Simulation summary

When CoRhF6 (R-3) is calculated with DFT-r2SCAN (remark: doubtful: the run may have ended in a false, metastable or unconverged electronic or spin state), the density of states within about 0.2 eV of the Fermi level is 0.607 states/eV per atom and the spin polarisation near the Fermi level is -97.97 %.
We ran vdW-DF-cx on Ni3CuAl2 (P4/mmm) and found that its density of states within about 0.2 eV of the Fermi level is 0.505 states/eV per atom.
When the MgYbGa4 (11-20) surface (P-6m2) (6.5 Å thin film) is calculated with DFT-PBEsol, the density of states within about 0.2 eV of the Fermi level is 0.768 states/eV per atom.
When the BaIrNiSi2 (100) surface (I-4m2) (6.0 Å thin film) is calculated with DFT-PBEsol, the density of states within about 0.2 eV of the Fermi level is 0.578 states/eV per atom.
We ran DFT-r2SCAN on the Sc3Ag2Ga4 (001) surface (C2/m) (21.8 Å thin film) and found that its density of states within about 0.2 eV of the Fermi level is 0.488 states/eV per atom.
We ran DFT-PBEsol on a film with its surfaces parallel to the (10-10) planes of CaMgAu2 (~9 Å thick, indexed on the ordered crystal's axes) and found that its density of states within about 0.2 eV of the Fermi level is 0.423 states/eV per atom.
When the SrAuAg (11-20) surface (P-6m2) (7.1 Å thin film) is calculated with DFT-PBEsol, the density of states within about 0.2 eV of the Fermi level is 0.314 states/eV per atom.
We ran DFT (LDA) on YPtP (P-6m2) and found that its density of states within about 0.2 eV of the Fermi level is 0.395 states/eV per atom and its mean Fermi velocity is 5.250 10⁵ m/s.
When the (100) surface of CaPd2Zn2 (I4/mmm) (4.1 Å film) is calculated with r²SCAN+D3(BJ)-ATM, the density of states within about 0.2 eV of the Fermi level is 0.380 states/eV per atom.
When a 2D sheet of HfSbS4 (C2/m) (1-layer slab) is calculated with DFT (LDA), the density of states within about 0.2 eV of the Fermi level is 0.321 states/eV per atom.
We ran DFT-HSE06 on the Hf2ZrCo3 (110) surface (P4/mmm) (4.4 Å thin film) and found that its density of states within about 0.2 eV of the Fermi level is 0.520 states/eV per atom, its spin polarisation near the Fermi level is -33.77 % and its largest spin moment on one atom is 1.491 μB.
We ran DFT-PBEsol on the (100) surface of Y8Al (I4/mmm) (10.4 Å film) and found that its density of states within about 0.2 eV of the Fermi level is 1.726 states/eV per atom.
When the Cr2SbTe6 (11-20) surface (P-31m) (10.5 Å thin film) is calculated with DFT-HSE06 (remark: not the ground state), the density of states within about 0.2 eV of the Fermi level is 0.406 states/eV per atom, the spin polarisation near the Fermi level is 15.87 % and the largest spin moment on one atom is 3.182 μB.
When PtAs (P63/mmc) is calculated with DFT-HSE06, the density of states within about 0.2 eV of the Fermi level is 0.433 states/eV per atom and the mean Fermi velocity is 7.417 10⁵ m/s.
When the ZrSbSe (100) surface (Immm) (9.4 Å thin film) is calculated with DFT-r2SCAN, the density of states within about 0.2 eV of the Fermi level is 0.141 states/eV per atom.
When the TaNb2Mo5 (100) surface (I4/mmm) (6.7 Å thin film) is calculated with rMS-RPBEl, the density of states within about 0.2 eV of the Fermi level is 1.085 states/eV per atom.
When ScCuGa2 (Cmcm) is calculated with r²SCAN+SOC, the density of states within about 0.2 eV of the Fermi level is 0.391 states/eV per atom.
When a film with its surfaces parallel to the (0001) planes of CoPd (~8 Å thick ({111} of the parent cubic lattice), outermost Pd replaced by Ag) is calculated with rMS-RPBEl, the density of states within about 0.2 eV of the Fermi level is 0.676 states/eV per atom, the spin polarisation near the Fermi level is -54.62 % and the largest spin moment on one atom is 1.879 μB.
When the MgLaSc2Pd4 (11-20) surface (R-3m) (11.4 Å thin film) is calculated with DFT-r2SCAN, the density of states within about 0.2 eV of the Fermi level is 0.682 states/eV per atom.
We ran r²SCAN+rVV10 on the (10-11) surface of Sn4Bi2P (R-3m) (3.7 Å film) and found that its density of states within about 0.2 eV of the Fermi level is 0.429 states/eV per atom.
When the Ta4Mo3 (100) surface (C2/m) (15.2 Å thin film) is calculated with WC, the density of states within about 0.2 eV of the Fermi level is 0.790 states/eV per atom.
When the MnFe2Ni (11-20) surface (R-3m) (3.6 Å thin film) is calculated with DFT-HSE06, the density of states within about 0.2 eV of the Fermi level is 0.179 states/eV per atom, the spin polarisation near the Fermi level is 17.23 % and the largest spin moment on one atom is 4.064 μB.
When the Hf2GaN (10-10) surface (P63/mmc) (5.5 Å thin film) is calculated with DFT-PBEsol, the density of states within about 0.2 eV of the Fermi level is 0.495 states/eV per atom.
We ran r²SCAN+SOC on the Pd3AgTe (010) surface (P21/m) (4.7 Å thin film) and found that its density of states within about 0.2 eV of the Fermi level is 0.575 states/eV per atom.
We ran r²SCAN+rVV10 on the LuNiAl2 (001) surface (Cmcm) (16.9 Å thin film) and found that its density of states within about 0.2 eV of the Fermi level is 0.483 states/eV per atom.
When WAu (Pm-3m) is calculated with DFT-PBEsol, the density of states within about 0.2 eV of the Fermi level is 1.261 states/eV per atom and the mean Fermi velocity is 3.745 10⁵ m/s.
When MnCu3Al6 (P3m1) is calculated with DFT-HSE06, the density of states within about 0.2 eV of the Fermi level is 0.213 states/eV per atom, the spin polarisation near the Fermi level is -16.99 % and the largest spin moment on one atom is 3.175 μB.
We ran DFT-PBEsol on the Ru2CoNiGe4 (010) surface (Cm) (7.5 Å thin film) and found that its density of states within about 0.2 eV of the Fermi level is 0.616 states/eV per atom.
When the Ta8Ag (110) surface (I4/mmm) (13.6 Å thin film) is calculated with DFT-PBEsol, the density of states within about 0.2 eV of the Fermi level is 1.058 states/eV per atom.
We ran DFT (LDA) on the (10-10) surface of Y4Zn3Al (R-3m) (5.8 Å film) and found that its density of states within about 0.2 eV of the Fermi level is 1.008 states/eV per atom.
When the FeRh2Al3 (110) surface (P4/mmm) (6.2 Å thin film) is calculated with DFT-r2SCAN, the density of states within about 0.2 eV of the Fermi level is 0.503 states/eV per atom, the spin polarisation near the Fermi level is -30.83 % and the largest spin moment on one atom is 2.625 μB.
We ran vdW-DF2 on the Ag8In (100) surface (I4/mmm) (13.0 Å thin film) and found that its density of states within about 0.2 eV of the Fermi level is 0.294 states/eV per atom.